Crystal  Symmetry  Case  Theory  Remark  Result
Zr4ZnSnC2  P-6m2, #187  -  r2SCAN  -  V/N 17.6 Å³/atom
BeCd4SeTe4  Imm2, #44  -  AK13  -  hole effective mass mh* harmonically averaged over directions 0.374 mₑ
Au2B  P63/mmc  -  r2SCAN  -  near-Fermi-level density of states (DOS, window half-width ≈ 0.2 eV) 0.326 states/eV per atom; intraband plasma frequency ωp (isotropic average) 6.786 eV; ωp (basal plane) 6.185 eV; ωp ∥ c 7.852 eV; orientationally averaged ρλ figure of merit 10.01 10⁻¹⁶ Ω m²; ρ0λ within the basal plane 11.10 10⁻¹⁶ Ω m²
Cs2KRbPt2C4  Cm  -  HSE12+SOC  -  V/N 27.6 Å³/atom
ordered Ga2CS0.5Se0.5  I-4, #82  -  PBEsol  doubtful: two programs disagree under PBEsol; without LO-TO splitting  top zone-centre optical mode 691 1/cm
BaBe2P2  I4/mmm, #139  -  mBEEF  -  ΔHf -0.85 eV/atom
AgCuHgSnS4  I-4, #82  -  r2SCAN+SOC  -  ΔHf -0.37 eV/atom
CuInGeS4  I-4, #82  -  r2SCAN  -  V/N 22.4 Å³/atom
NbMoSe2Te2  P3m1  -  PBEsol+DMFT  -  calculated Eg 0.00 eV
ordered Ba0.25Ca0.75O  Cmmm, #65  fixed BaSr3O4 cell  r2SCAN+rVV10  -  calculated Eg 3.37 eV
MnAl2Pd9  P-3m1  -  MACE-MPA-0 (machine-learned potential)  -  B0 148 GPa
ordered Sc0.25Al0.75N  Amm2, #38  (010) in-plane biaxial strain of -1%  PBEsol  -  wavenumber of the lowest-lying optical phonon at the Brillouin zone centre (negative if imaginary) 166.8 1/cm; lattice thermal conductivity at room temperature, averaged over x, y and z 83.34 W/(m·K); direction-averaged lattice contribution to the thermal conductivity at room temperature with every element isotopically pure 83.41 W/(m·K)
ScMnCo4  F-43m, #216  -  LDA+U  -  V/N 11.7 Å³/atom
ZrIrCu  Cmcm, #63  at 15 GPa  r2SCAN  -  near-Fermi-level density of states (DOS, window half-width ≈ 0.2 eV) 0.531 states/eV per atom
ordered W1.5Mo0.5Co  Fmm2, #42  -  PBEsol+DMFT  doubtful: differences from other cells or methods may come from unequal k-meshes, smearings or other settings  quasiparticle mass enhancement 1.133
CdSnS2  C2/m  +2.4% biaxial strain in the (001) plane  PBEsol  -  wavenumber of the lowest-lying optical phonon at the Brillouin zone centre (negative if imaginary) 51.31 1/cm
TiFeCoSi  F-43m, #216  (001) in-plane biaxial strain of +1.5%  r2SCAN  -  near-Fermi-level density of states (DOS, window half-width ≈ 0.2 eV) 0.400 states/eV per atom; average electron speed at the Fermi level 2.704 10⁵ m/s; spin polarization near the Fermi level 99.51 %; largest local spin magnetic moment μ_spin 0.773 μ_B; E_strain 4.726 meV atom⁻¹; avg. in-plane stress (+ = tension) 4.147 GPa
YInSe3  R3m, #160  -  rev-vdW-DF2  -  cell length a 4.145 Å; c 28.81 Å; mass per unit volume 5.120 g/cc; ⟨dNN⟩ 2.668 Å
GeSi6C  R3m, #160  +2.4% axial strain in the [1-100] direction  r2SCAN  -  near-Fermi-level density of states (DOS, window half-width ≈ 0.2 eV) 0.036 states/eV per atom; E_strain 5.256 meV atom⁻¹; longitudinal stress in uniaxial tension (+) or compression (−) 3.842 GPa
MgCdZn2TeSe3  Cm  +0.75% shear strain between [010] and [001]  r2SCAN  -  wavenumber of the lowest-lying optical phonon at the Brillouin zone centre (negative if imaginary) 56.35 1/cm; average ε∞ 6.122; directionally averaged long-wavelength refractive index 2.474
YPt2Pd  P4/mmm  -  PBEsol  without LO-TO splitting  top zone-centre optical mode 200 1/cm
Cu2CdGeSe3Te  Cm, #8  -  HSEsol  -  V/N 23.8 Å³/atom
Li2SrPbBi2  P-3m1, #164  -  PBEsol  -  ΔHf -0.58 eV/atom
CuSi2P3  Imm2, #44  (100) in-plane biaxial strain of -3%  PBEsol  -  V/N 17.1 Å³/atom